DFT results

Crystal	Symmetry	System	Theory	Remark	Result
ZrO2	Pca21	Pb on Zr's site	r²SCAN	-	nearest-neighbour distance dNN of Pb (neighbour: O), charge 0 2.08 Å; off-centre displacement of the Pb atom at charge 0 0.05 Å
anatase titanium dioxide	-	Pb_Ti	r²SCAN	this charge state isn't settled	nearest-neighbour distance dNN of Pb (neighbour: O), charge +4 2.04 Å; off-centre displacement of the Pb atom at charge +4 0.17 Å; nearest-neighbour distance dNN of Pb (neighbour: O), charge +3 2.06 Å; off-centre displacement of the Pb atom at charge +3 0.04 Å; nearest-neighbour distance dNN of Pb (neighbour: O), charge +1 2.07 Å; off-centre displacement of the Pb atom at charge +1 0.03 Å
tetragonal hafnium oxide	-	Pb_Hf	r²SCAN	this charge state isn't settled	nearest-neighbour distance dNN of Pb (neighbour: O), charge -3 2.42 Å; off-centre displacement of the Pb atom at charge -3 0.06 Å
Zn2SnO4	P4122	Pb on Sn's site	r²SCAN	this charge state isn't settled	nearest-neighbour distance dNN of Pb (neighbour: O), charge +1 2.11 Å; off-centre displacement of the Pb atom at charge +1 0.03 Å